DFT results

K₃BAs₂(110) surface in C2/c, no. 15, thickness t = 12.6 Å by PBEsol -> surface energy σ 0.24 J/m^2
CaV₂Ga₄(101) surface in I4/mmm, no. 139, thickness t = 12.1 Å by PET-OMAD-S (machine-learned potential) -> surface energy σ 1.48 J/m^2
Ta₃Mo₅(100) surface in I4mm, no. 107, thickness t = 4.5 Å by PET-OMAD-S (machine-learned potential) -> surface energy σ 2.85 J/m^2
ZrNi₂Sn(101̄0) surface in P6₃/mmc, no. 194, thickness t = 3.7 Å by r²SCAN+rVV10 (remark: doubtful: it includes the strain energy of another functional's geometry) -> surface energy σ 2.48 J/m^2
V₄C₂PS(112̄0) surface in P6̄m2, no. 187, thickness t = 7.6 Å by LDA (remark: doubtful: it includes the strain energy of another functional's geometry) -> surface energy σ 2.74 J/m^2
SrCoRuGe2 in I-4m2, (100) surface, 4.1 Å film by r²SCAN+rVV10 -> surface energy σ 1.54 J/m^2
Nb4V2Mo3 in P-3m1, (0001) surface, 16.3 Å film by r2SCAN -> surface energy σ 3.01 J/m^2
Cs₂LiIrBr₆(112̄0) surface in P3̄m1, no. 164, thickness t = 11.2 Å by LDA (remark: doubtful: it includes the strain energy of another functional's geometry) -> surface energy σ 0.19 J/m^2
NiAs-type NbS in P63/mmc, (10-10) surface, 8.5 Å film by r2SCAN -> surface energy σ 0.99 J/m^2
Rh2In3 in P-3m1, (0001) surface, 5.5 Å film by r²SCAN+SOC -> surface energy σ 1.07 J/m^2
Ba₅Ca(010) surface in Amm2, no. 38, thickness t = 8.5 Å by HSE06 (remark: doubtful: it includes the strain energy of another functional's geometry) -> surface energy σ 0.32 J/m^2
Ru₃Pt₅(110) surface in P4/mmm, no. 123, thickness t = 3.8 Å by r2SCAN -> surface energy σ 2.35 J/m^2
Ba₂InO₃Cl(100) surface in P4/nmm, no. 129, thickness t = 8.4 Å by r2SCAN -> surface energy σ 0.75 J/m^2
Au₃Sb₂(112̄0) surface in R3̄m, no. 166, thickness t = 4.0 Å by PBEsol -> surface energy σ 0.79 J/m^2
NiAu₂Zn₂(001) surface in C2/m, no. 12, thickness t = 5.3 Å by vdW-DF2 (remark: doubtful: it includes the strain energy of another functional's geometry) -> surface energy σ 0.22 J/m^2
LaFe₂Si(112̄0) surface in R3̄m, no. 166, thickness t = 6.1 Å by r²SCAN+rVV10 -> surface energy σ 1.71 J/m^2
Mo₈Ru(110) surface in I4/mmm, no. 139, thickness t = 19.8 Å by HSE06 (remark: doubtful: it includes the strain energy of another functional's geometry) -> surface energy σ 3.31 J/m^2
WCo₃(100) surface in I4/mmm, no. 139, thickness t = 7.1 Å by MACE-MPA-0 (machine-learned potential) -> surface energy σ 2.98 J/m^2
MgCdZn₃Te₅(100) surface in Imm2, no. 44, thickness t = 8.8 Å by HSE06 -> surface energy σ 0.27 J/m^2
Ca₂ZnGa₆(110) surface in C2/m, no. 12, thickness t = 20.1 Å by HSE06 (remark: doubtful: it includes the strain energy of another functional's geometry) -> surface energy σ 0.79 J/m^2
WTiSiGe3 in C2, (100) surface, 4.2 Å film by HSE06 (remark: doubtful: it includes the strain energy of another functional's geometry) -> surface energy σ 1.22 J/m^2
TaNb₂Mo₅(100) surface in I4/mmm, no. 139, thickness t = 4.5 Å by r²SCAN+SOC -> surface energy σ 2.86 J/m^2
Cs4RuO4 in I4/m, (100) surface, 12.8 Å film by PBEsol (remark: not the ground state) -> surface energy σ 0.33 J/m^2
MgAuBiTe₃(100) surface in P2₁/m, no. 11, thickness t = 8.4 Å by r2SCAN -> surface energy σ 0.09 J/m^2